Calculations on the reaction chd* → cyclo[CH2CHCHCHCHCH]* + H* on Rh(111) precovered with 3.0 PF3 per nm² (1.01 nm² cell, chd: 1,3-cyclohexadiene) with rev-vdW-DF2 (remark: this method missed its lab check on clean surfaces' barriers; any barrier to entering the layer is left out; the saddle is mainly another motion than the bond's breaking) yield an energy of the transition state relative to the gas-phase reactant of -1.95 eV.